Simulation summary

Compound, Case, Method, Remark, ΔE vs. wurtzite (B4) [meV per formula unit]
NaCl-type GaN with 12.5% Li and 25% Zr substitution on the cation sublattice, "relaxed lattice parameters and positions (zero stress), one Ga30Zr12Li6N48 SQS, no configurational averaging", DFT-LDA, the same calculation in r2SCAN+rVV10 missed its lab check, 246.1